amorphous SiO₂ surface with an OH density of 4.1 nm⁻², MoO2Cl2 adsorbed on a full inhibitor layer of butyltrihydroxysilane (bound by Si(nBu)(OH)3 + H* → SiC4H11O2* + H2O; 2.8 per nm²), less one molecule per cell,, 1.45 nm² cell; HSE06-D3(BJ)//r2SCAN+rVV10 (remark: not checked against measurements; one patch of a glass that a learned potential made; the slab has a lower form); adsorption energy for molecular (undissociated) adsorption, negative if favourable -1.03 eV